Task: estimate the r²SCAN on r²SCAN+rVV10 geometries result for a C atom (bonded to 3 H and C; one of 4 alike) of intact adsorbed Hf(NEtMe)4 on clean (001)-oriented C54 TiSi₂ surface (coverage 0.64 × 10¹⁴ cm⁻²) (remark: the thin slab distorts; the surface is metastable, as it has a lower form; the hole is probably overscreened in this small cell).
Answer: final-state partial charge on C from Bader analysis, including the charge of the core hole -1.11 e and increase in the adsorbate's Bader electron population with the core hole (an overestimate of the charge transfer) 0.44

Q: What does r²SCAN on r²SCAN+rVV10 geometries give for a C atom (in C2H6N; bonded to 3 H and N; one of 2 alike) of the adsorbed product of the step SiMe3(NMe2) → SiMe3* + NMe2* on Ru(0001) (clean surface) (coverage 0.99 × 10¹⁴ cm⁻²) (remark: the product may have lower forms)?
A: The atoms-in-molecules (AIM) charge on C in the ground state is 0.37 e.

Q: What does r²SCAN on r²SCAN+rVV10 geometries give for a C atom (in C4H13N2Si; bonded to 3 H and N; one of 4 alike) of the adsorbed product of the step O-H* + SiH(NMe2)3 → O-SiH(NMe2)2* + HNMe2 on hydroxylated bixbyite In₂O₃(111) surface with 3.4 bridging OH groups per nm² (coverage 0.56 × 10¹⁴ cm⁻²) (remark: the product may have lower forms)?
A: The atoms-in-molecules (AIM) charge on C in the ground state is 0.27 e, the final-state partial charge on C from Bader analysis, including the charge of the core hole is -0.80 e, the increase in the adsorbate's Bader electron population with the core hole (an overestimate of the charge transfer) is 0.16 and the max–min spread in initial-state C 1s chemical shifts among like atoms is 0.55 eV.

Task: estimate the r²SCAN on r²SCAN+rVV10 geometries result for a surface C atom (bonded to 3 Si, and to Si of the adsorbate; level with the adsorbate-free surface's top heavy atom) beside reacted SiH4 (split into SiH3 (on C) and H (on Si)) on 4H-SiC slab with a bare (11-20) face (coverage 0.93 × 10¹⁴ cm⁻²) (remark: other products may be lower).
Answer: atoms-in-molecules (AIM) charge on C in the ground state -2.74 e and final-state partial charge on C from Bader analysis, including the charge of the core hole -2.38 e

Task: estimate the r²SCAN on r²SCAN+rVV10 geometries result for a C atom (in a molecule with no bond to the surface; bonded to 3 H and C; one of 6 alike) of intact adsorbed SiH2(NHtBu)2 on NH₂/NH-terminated β-Si₃N₄(0001) with 6.0 NH₂ nm⁻² and 6.0 NH nm⁻² (coverage 0.67 × 10¹⁴ cm⁻²).
Answer: atoms-in-molecules (AIM) charge on C in the ground state -0.04 e, final-state partial charge on C from Bader analysis, including the charge of the core hole -1.12 e, increase in the adsorbate's Bader electron population with the core hole (an overestimate of the charge transfer) 0.05 and max–min spread in initial-state C 1s chemical shifts among like atoms 0.17 eV

Q: What does r²SCAN on r²SCAN+rVV10 geometries give for a C atom (in C5H16NSi, which has no bond to the surface; bonded to 3 H and Si; one of 3 alike) of reacted SiMe3(NMe2) (turned into C5H16NSi (with H from the slab, with no bond to the surface)) on zinc-blende ZnS(110) with mixed molecular and dissociated H₂S, one per top Zn, one third as SH and H (coverage 0.82 × 10¹⁴ cm⁻²) (remark: the surface is metastable, as it has a lower form; other products may be lower)?
A: The atoms-in-molecules (AIM) charge on C in the ground state is -0.77 e, the final-state partial charge on C from Bader analysis, including the charge of the core hole is -1.42 e, the increase in the adsorbate's Bader electron population with the core hole (an overestimate of the charge transfer) is 0.09 and the max–min spread in initial-state C 1s chemical shifts among like atoms is 0.53 eV.

Q: What does r²SCAN on r²SCAN+rVV10 geometries give for a C atom (in C4F5; bonded to 2 F and C) of reacted hexafluorobutadiene (split into F (on Hf) and C4F5 (on O)) on hydroxylated monoclinic HfO2(-111), with 2.3 terminal OH, 2.3 bridging OH and 2.3 H2O per nm² (coverage 0.76 per nm²) (remark: other products may be lower)?
A: The atoms-in-molecules (AIM) charge on C in the ground state is 1.03 e.

Q: What does r²SCAN on r²SCAN+rVV10 geometries give for a surface C atom (bonded to 3 H, and to S of the adsorbate; 1.2 Å below the adsorbate-free surface's top heavy atom) beside reacted atomic S (turned into CH3S (with CH3 from the slab, on Si)) on α-cristobalite SiO2(101) with 2.4 OSiMe3 and 2.4 OH per nm² (coverage 0.61 per nm²) (remark: one of several forms of this termination; other products may be lower)?
A: The atoms-in-molecules (AIM) charge on C in the ground state is -0.13 e and the final-state partial charge on C from Bader analysis, including the charge of the core hole is -1.12 e.

Task: estimate the r²SCAN on r²SCAN+rVV10 geometries result for a C atom (in C2H5Al; bonded to 2 H and Al, and to 3 Ta of the surface) of reacted AlMe3 (split into C2H5Al (on Ta), H (on Ta) and CH3 (on Ta)) on bare Ta(110) (coverage 0.81 per nm²) (remark: other products may be lower).
Answer: atoms-in-molecules (AIM) charge on C in the ground state -1.22 e, final-state partial charge on C from Bader analysis, including the charge of the core hole -1.57 e and increase in the adsorbate's Bader electron population with the core hole (an overestimate of the charge transfer) 0.83

Q: What does r²SCAN on r²SCAN+rVV10 geometries give for a C atom (bonded to H and 2 C, and to Ni of the surface) of intact adsorbed CpH on pristine (010) facet of Pnma NiSi (smallest lattice constant b) (coverage 0.89 × 10¹⁴ cm⁻²) (remark: the thin slab distorts; the surface is metastable, as it has a lower form)?
A: The atoms-in-molecules (AIM) charge on C in the ground state is -0.20 e, the final-state partial charge on C from Bader analysis, including the charge of the core hole is -1.27 e and the increase in the adsorbate's Bader electron population with the core hole (an overestimate of the charge transfer) is 0.66.

Q: What does r²SCAN on r²SCAN+rVV10 geometries give for a C atom (in C3H7AlO; bonded to 3 H and C; one of 2 alike) of the adsorbed product of the step O-H* + O-AlMe(OiPr)* → (O)2Al(OiPr)* + CH4 (earlier: AlMe2(OiPr) monomer binds at O-H and loses Me as CH4) on hydroxyl-covered (0001) face of alpha-Al₂O₃ bearing 15.3 bridged OH groups per square nanometre (coverage 0.73 × 10¹⁴ cm⁻²) (remark: the product may have lower forms)?
A: The atoms-in-molecules (AIM) charge on C in the ground state is -0.01 e.

Q: What does r²SCAN give for C bound to the Al vacancy in Al1 N1 Ti2 (space group P6₃/mmc, hexagonal) (C coordinated by 3 Ti and 2 Al)?
A: The QTAIM atomic charge q(C) is -2.17 e and the C Bader volume is 18.8 Å^3.